DFT results

According to r2SCAN, orthorhombic LaIr2P (space group Cmcm, no. 63) has a volume of 18.4 Å³ per atom.
At the r2SCAN level, cubic Na6O(PO4)Cl (space group F-43m, no. 216) shows a volume of 15.7 Å³ per atom.
According to r2SCAN, tetragonal Hf5CN4 (space group I4/m, no. 87) has a volume of 11.8 Å³ per atom.
At the r2SCAN level, orthorhombic YAgSnS3 (space group Pnma, no. 62) shows a volume of 24.1 Å³ per atom.
According to r2SCAN, trigonal K3ScU2O9 (space group P-3m1, no. 164) has a volume of 14.8 Å³ per atom.
According to r²SCAN+rVV10, trigonal Mg2Al2Te2Se3 (space group P-3m1, no. 164) has a volume of 26.0 Å³ per atom.
According to r2SCAN, orthorhombic Ti2Rh5Ga (space group Pbam, no. 55) has a volume of 14.0 Å³ per atom.
At the r2SCAN level, orthorhombic Nb2Co3Rh3 (space group Pmmm, no. 47) shows a volume of 13.5 Å³ per atom.
At the r2SCAN level, monoclinic Pb2InTaO6 (space group C2/m, no. 12) shows a volume of 13.7 Å³ per atom.
At the r²SCAN+rVV10 level, monoclinic Sc6Sb5Te (space group C2/m, no. 12) shows a volume of 25.1 Å³ per atom.
According to r2SCAN, tetragonal Mg2Ir5SnB2 (space group P4/mbm, no. 127) has a volume of 13.7 Å³ per atom.
At the r2SCAN level, orthorhombic Li2AgZnF8 (space group Cmmm, no. 65) shows a volume of 11.1 Å³ per atom.